DFT results

SOGGA gives trigonal TiSn3S6Te2 (P3m1, trigonal) a DOS within ~0.4 eV of E_F of 0.294 states/eV per atom.
OFR2 predicts that a neutral Ca-site vacancy in hexagonal Ca2PdCuP2 (P-6m2, hexagonal) (24-atom cell) has a DOS within ~0.4 eV of E_F of 0.452 states/eV per atom.
optB86b-vdW predicts that a neutral Ca vacancy in BaCaCu2Si2 (P-3m1) (24-atom cell) (remark: doubtful: the average over energy may be far from the value at the Fermi level itself, and can even change the other way) has a DOS within ~0.4 eV of E_F of 0.660 states/eV per atom.
HISS predicts that an Al-for-Zn substitution (next to 2 Ni and 7 Zn) in orthorhombic NiZn6 (Cmcm, orthorhombic) (1 in 24) has a DOS within ~0.4 eV of E_F of 0.189 states/eV per atom.
DFT-HSE06 gives a S-for-Te substitution in hexagonal Y6ZnTe2 (P-62m, hexagonal) (1 in 6) a DOS within ~0.4 eV of E_F of 0.916 states/eV per atom.
DFT (LDA) predicts that a neutral native S interstitial in trigonal TaW3S7Te (P3m1, trigonal) (36-atom cell) (remark: doubtful: the cells may differ in a second way, such as a distortion that only some of them made, so their differences needn't come from the stated change) has a DOS within ~0.4 eV of E_F of 0.223 states/eV per atom.
DFT (LDA) gives a La-for-Sr substitution in cubic Sr2TiTaO6 (Fm-3m, cubic) (1 in 8) a DOS within ~0.4 eV of E_F of 0.240 states/eV per atom.
DFT-r2SCAN gives trigonal Ru4Rh3Co5 (P3m1, trigonal) a DOS within ~0.4 eV of E_F of 1.044 states/eV per atom, a spin polarization near E_F of -9.26 % and a highest spin magnetic moment among all atomic sites of 2.083 Bohr magnetons.
DFT-PBEsol predicts that triclinic MnCoPt4Ni8 (P-1, triclinic) has a DOS within ~0.4 eV of E_F of 1.376 states/eV per atom, a spin polarization near E_F of -43.43 %, a highest spin magnetic moment among all atomic sites of 3.351 Bohr magnetons and a mixing enthalpy with respect to C2/m CoPt2Ni4 and C2/m MnPt2Ni4 of -8.011 meV atom⁻¹.
DFT-HSE06 predicts that a neutral O-site vacancy (site 1 of 2) in rhombohedral Ni2GaGeO6 (R3, rhombohedral) (40-atom cell) has a DOS within ~0.4 eV of E_F of 0.085 states/eV per atom, a spin polarization near E_F of 94.63 %, a total spin moment m_s of the cell of 12 Bohr magnetons and a highest spin magnetic moment among all atomic sites of 1.698 Bohr magnetons.
DFT-HSE06 gives tetragonal TaWCr2 (P4/mmm, tetragonal) a DOS within ~0.4 eV of E_F of 0.506 states/eV per atom, a polycrystalline shear modulus in the Voigt-Reuss-Hill approximation of 105.9 GPa, a Hill Young's modulus E_H of 281.5 GPa, an elastic stiffness constant C11 of 408.7 GPa, an elastic stiffness constant C12 of 258.1 GPa and an elastic stiffness constant C13 of 154.6 GPa.
r²SCAN+rVV10 gives tetragonal V6MnCo (P4/mmm, tetragonal) a DOS within ~0.4 eV of E_F of 0.815 states/eV per atom.
DFT-r2SCAN predicts that a vanadium-for-Ti substitution (site 1 of 3) in trigonal TaTi5C4Si2 (P-3m1, trigonal) (1 in 20) has a DOS within ~0.4 eV of E_F of 0.322 states/eV per atom.
DFT-PBEsol gives neutral Co on the Pt site (next to 4 Co and 8 Pt) in tetragonal MnCoPt6 (P4/mmm, tetragonal) (32-atom cell) (remark: not the ground state) a DOS within ~0.4 eV of E_F of 1.095 states/eV per atom, a spin polarization near E_F of -24.00 % and a highest spin magnetic moment among all atomic sites of 3.778 Bohr magnetons.
MS-B86bl predicts that a Se-for-B substitution in tetragonal Sc2TiRh5B2 (P4/mbm, tetragonal) (1 in 8) has a DOS within ~0.4 eV of E_F of 0.310 states/eV per atom.
MS1 predicts that rhombohedral CuAlSe2 (R3m, rhombohedral) has a DOS within ~0.4 eV of E_F of 0.077 states/eV per atom.
r²SCAN+D3(BJ)+SOC gives a neutral Ca-site vacancy in tetragonal CaIrPtSi2 (P4/nmm, tetragonal) (30-atom cell) a DOS within ~0.4 eV of E_F of 0.365 states/eV per atom.
DFT-PBEsol predicts that neutral O at an interstitial site in tetragonal TiNbPdZn (P4mm, tetragonal) (32-atom cell) has a DOS within ~0.4 eV of E_F of 0.717 states/eV per atom.
DFT-PBEsol gives Ag2Au2Sn (Cm) a DOS within ~0.4 eV of E_F of 0.286 states/eV per atom, a polycrystalline shear modulus in the Voigt-Reuss-Hill approximation of 24.55 GPa, a Hill Young's modulus E_H of 68.98 GPa, a mixing enthalpy with respect to I4/m Ag4Sn and I4/m Au4Sn of -36.38 meV atom⁻¹, a Poisson's ratio (Voigt–Reuss–Hill average) of 0.405 and a polycrystalline P-wave velocity of 3.372 km/s.
DFT (LDA) gives a neutral Ga-site vacancy in cubic CuInGa4O8 (F-43m, cubic) (28-atom cell) a DOS within ~0.4 eV of E_F of 0.461 states/eV per atom, a total spin moment m_s of the cell of 0.023 Bohr magnetons and a highest spin magnetic moment among all atomic sites of 0.016 Bohr magnetons.
vdW-DF-cx predicts that orthorhombic Ba3LaTe4 (Cmmm, orthorhombic) has a DOS within ~0.4 eV of E_F of 0.442 states/eV per atom.
SCAN+rVV10 gives a Pt-for-Pd substitution (site 1 of 3) in monoclinic Pd3Ni5Ge4 (Pm, monoclinic) (1 in 6) a DOS within ~0.4 eV of E_F of 0.482 states/eV per atom.
optB88-vdW predicts that a neutral Pt-on-Ir antisite (site 3 of 3) in Mo2Ir5Pt (Amm2) (32-atom cell) has a DOS within ~0.4 eV of E_F of 0.801 states/eV per atom.
DFT-r2SCAN predicts that a K-for-La substitution (15-fold site) in monoclinic LaPtSn2 (P21/m, monoclinic) (1 in 8) has a DOS within ~0.4 eV of E_F of 0.359 states/eV per atom.
DFT-HSE06 predicts that orthorhombic Mg7CuPb4 (Imm2, orthorhombic) (close pair) has a DOS within ~0.4 eV of E_F of 0.179 states/eV per atom.
MS-B86bl gives an As-for-Pt substitution in A15 Mo3Pt (25% As) a DOS within ~0.4 eV of E_F of 0.777 states/eV per atom.
DFT-PBEsol gives monoclinic InB4P5 (Cm, monoclinic) a DOS within ~0.4 eV of E_F of 0.119 states/eV per atom.
DFT-HSE06 predicts that a neutral native Al interstitial in rhombohedral Zn13Al2 (R-3m, rhombohedral) (30-atom cell) has a DOS within ~0.4 eV of E_F of 0.198 states/eV per atom.
DFT-HSE06 predicts that a neutral Rh-on-Ga antisite (next to 4 Fe and 8 Rh) in FeRh4AuGa2 (P4/mmm) (32-atom cell) has a DOS within ~0.4 eV of E_F of 0.418 states/eV per atom, a spin polarization near E_F of -15.29 % and a highest spin magnetic moment among all atomic sites of 3.661 Bohr magnetons.
HSE06+D3(BJ) predicts that a Sb-for-S substitution (next to 3 Mo) in trigonal TaMoSSe3 (P3m1, trigonal) (1 in 6) has a DOS within ~0.4 eV of E_F of 0.376 states/eV per atom.
MS0 predicts that A15 V3Sb has a DOS within ~0.4 eV of E_F of 0.614 states/eV per atom.
DFT (LDA) predicts that a W-for-Mn substitution in hexagonal MnB2 (P6/mmm, hexagonal) (1 in 8) (remark: not the ground state) has a DOS within ~0.4 eV of E_F of 0.456 states/eV per atom, a spin polarization near E_F of -4.08 %, a total spin moment m_s of the cell of 11.57 Bohr magnetons and a highest spin magnetic moment among all atomic sites of 1.663 Bohr magnetons.